formula	symmetry	system	method	result
Sn5MgO6	P4mm	+0.8% biaxial strain in the (001) plane	LDA	CBM effective mass 0.33 mₑ
Cd2HfGeO6	R3	at 4 GPa	PBEsol	theoretical E_gap 2.19 eV